Simulation summary

We ran r2SCAN + Landauer transport on C_i at the asymmetric Σ27 GB of fcc Ir, (1 -4 1)/(-11 -4 5), θ = 35.4° (site ranked 1 of 148 from the most stable by a learned potential, 1.06 solute atoms per nm²) (remark: this method missed its lab check on pure metals' clean boundaries) and found that its RA_doped − RA_clean is 0.028 fΩ m², its specific resistance (resistance × area) is 0.650 fΩ m², its mean electron reflectance with the (1 -4 1) grain as the incident side is 57.4 %, its mean electron reflectance with the (-11 -4 5) grain as the incident side is 56.5 % and its area-normalised Landauer conductance, G/A is 0.8759 ×10¹⁵ S/m². We ran RPBE at r2SCAN's lattice on a complex of a Be-on-Al substitution and a vacant As site (Be_Al–Va_As) in zinc-blende aluminum arsenide (charge 0, C3v symmetry, local vibrational mode: the highest of 2, 2-fold degenerate) and found that its harmonic mode frequency ω (64-site supercell, Brillouin zone sampled at one point) is 579 cm⁻¹. We ran r2SCAN+rVV10 on H2O2 adsorbed on fluorinated bixbyite In2O3(111), with 3.4 bridging F per nm² (coverage 0.56 per nm², intact) and found that its deformation energy of the surface is 0.13 eV, its deformation energy of the adsorbate is 0.06 eV, its interaction energy between the distorted adsorbate and distorted surface is -1.56 eV, its E_ads,nl (nonlocal dispersion part of the adsorption energy) is -0.18 eV, its ΔE_ZPE on adsorption is 0.08 eV and its maximum harmonic frequency of the adsorbate is 3168 cm⁻¹. We ran ωB97X-D3(BJ) on gas-phase ligand exchange between SiHCl3 and SnCl4 to form SiCl4 and SnHCl3 and found that its ΔS_rxn at 298 K and 1 bar is -2.6 J/(mol K) and its ΔZPE_rxn is -2.9 kJ mol⁻¹. We ran r2SCAN+rVV10//rev-vdW-DF2 on the surface reaction SiN(CH3)2* + H* → HN(CH3)2* + Si* at the Si-terminated HfSi(210) facet (axis convention b < c < a) (remark: the same calculation in rev-vdW-DF2 missed its lab check) and found that its activation energy relative to the separately adsorbed reactants is 1.60 eV. We ran LAK ΔSCF on r2SCAN geometries on a Ga atom (neighbours O at 1.82, 1.88, 1.88, 1.99 and 2.18 Å; nearest metal Ga at 2.79 Å) in Ga2O3 (amorphous) (defect-free, quenched sample 7) (remark: not checked against measurements; a learned potential made the glass) and found that its Ga 2p core-level binding energy shift relative to the Ga average in the defect-free film is -0.25 eV. We ran transition-state theory on r2SCAN+rVV10 on the reaction WF6 → WF5* + F* (dissociative adsorption) on bare m-WO3(001) (1.08 nm² cell) (remark: this method missed its lab check on barriers) and found that its common logarithm of the barrier-crossing frequency per free site, in s⁻¹, from the gas at 1 Torr and 100 °C is 2.5, its common logarithm of the barrier-crossing frequency per free site, in s⁻¹, from the gas at 1 Torr and 200 °C is 2.0, its common logarithm of the barrier-crossing frequency per free site, in s⁻¹, from the gas at 1 Torr and 300 °C is 1.7, its common logarithm of the barrier-crossing frequency per free site, in s⁻¹, from the gas at 1 Torr and 400 °C is 1.5, its log10 of the rate constant in s⁻¹ from the adsorbed state at 100 °C is 5.3 and its log10 of the rate constant in s⁻¹ from the adsorbed state at 200 °C is 6.5. When the B-O bond-breaking reaction of water with the borosilicate glass model B(OH)F-OSi(OH)3 in aqueous solution (aided by H3PO4) (3 further explicit waters, etchant at 1 mol/L, associative path) is calculated with r2SCAN-D4/SMD//B3LYP-D4 (remark: this method missed its lab check; rough, as its top isn't a saddle), the Gibbs energy of activation at 25 °C taken as the largest increase from the reactants or any preceding minimum on or off the reaction path is 47.5 kJ mol⁻¹ and the log10 of the reaction rate per bond in 1/s from the Eyring equation at 25 °C with 1 M etchant is 4.5. When an O atom (in OH; bonded to H, and to 3 W of the surface) of the adsorbed product of the step H2O → OH* + H* (H2O dissociates at a bond to H) on bare W(110) slab (coverage 0.88 per nm²) is calculated with PBEsol ΔSCF on r2SCAN+rVV10 geometries (remark: its lab check passed, but had no case like this; the product may have lower forms), the O 1s binding energy (referenced to the Fermi level, calibrated to one measured line) is 532.79 eV. When a complex of a substitutional C dopant and a substitutional N dopant (C_Ge–N_Ge) in diamond-cubic germanium (at the measured lattice, charge 0, spin 1/2, about C3v symmetry, nucleus: C with 3 Ge at 1.99 Å, part of the defect and with the most spin) is calculated with DD-PBE0 on HSE06 geometries, the ¹³C Fermi contact term a is 61.2 MHz, the b(¹³C) (where A∥ = a + 2b) is 42.8 MHz and the atomic spin population (Voronoi partitioning) is 0.489 electrons. We ran r2SCAN+rVV10//rev-vdW-DF2 on SiCl4 adsorbed on Si-terminated MnP-type RhSi(011) (axes b < a < c) precovered with 3.8 PF3 per nm² (1.58 nm² cell) (remark: the same calculation in rev-vdW-DF2 missed its lab check on clean surfaces) and found that its adsorption energy ΔE_ads (exothermic negative) is -0.50 eV and its E_ads − E_ads(clean surface), positive if weaker is 0.01 eV. When the band of the antisymmetric Si-N stretch of N bonded to Hf and three Si (mixed with the skeletal bend at Si bonded to four N; the higher in wavenumber of 2 such; 4 modes per cell) at the reacting site after the step N-Hf(NH2)(NMe2)2* + NH3 → N-Hf(NH2)2(NMe2)* + HNMe2 (earlier: Hf(NMe2)4 binds at N-H and loses NMe2 as HNMe2, then NH3 replaces the grafted group's NMe2 with NH2, releasing HNMe2) on β-Si3N4(0001) with 6.0 NH2/nm² and 6.0 NH/nm² (1.5 nm² cell) is calculated with rev-vdW-DF2 (remark: such values missed their lab check in r2SCAN+rVV10; the product may have lower forms), the intensity-weighted harmonic frequency ΣI_iω_i/ΣI_i is 929 cm⁻¹. When the reaction O-WCl5* + H → O-WCl4* + HCl (ligand's removal by a hydrogen atom; following O-H* + WCl6 → O-WCl5* + HCl; the grafted W is bonded to one O of the surface) on α-cristobalite SiO2(101) at a hydroxyl coverage of 4.9 nm⁻² (one OH per silanol Si) (1.63 nm² cell) is calculated with RPBE//r2SCAN+rVV10 (remark: not checked against measurements), the reaction energy with reactants and products at infinite separation is -2.31 eV. We ran HSE06 on Sn on Si's site next to Zn on Si's site in diamond cubic Si (Fd-3m) (in its lowest form at each charge) and found that its relaxation volume ΔV_rel of the -1 charge state, Fermi energy at the valence band edge is 13.3 Å^3, its Ω_rel for q = -1 with E_F at the conduction-band minimum is 16.2 Å^3, its dE_f/dε_∥ ((001) biaxial strain, tension positive, charge state -1, E_F = E_VBM) is -102 meV/%, its strain sensitivity of the defect formation energy under [110] uniaxial tensile stress, signed minimum over orientations (q = -1, Fermi level at VBM) is -79 meV/% and its max. dE_f/dε over orientations (uniaxial stress ∥ [110], tensile ε > 0, q = -1, E_F = E_VBM) is -17 meV/%. We ran RPBE on r2SCAN geometries on one impact of a neutral 50 eV Xe atom on bare m-HfO2(-111) surface (incident along the normal, aimed at a point 0.1 Å from the highest Hf atom, on a line that passes 1.69 Å from O at the top and 0.10 Å from Hf 0.9 Å below the top, slab at 0 K, at the moment of the greatest force on the projectile) (remark: not checked against measurements; one trajectory, not a mean) and found that its potential energy relative to the slab at rest and the projectile at infinity is 32.19 eV. When the reaction H2O(g) + Cl* → OH* + HCl(g) (exchange with a surface group; the molecule's H atom bonds to the surface group's Cl atom, and the rest of the molecule stays on the surface) at a surface Ga atom on otherwise clean GaN(10-10) (a neighbouring N bears H, 1.32 nm² cell) is calculated with rev-vdW-DF2//r2SCAN+rVV10 (remark: not checked against measurements; no saddle was found), the activation barrier relative to the adsorbed state is 2.51 eV.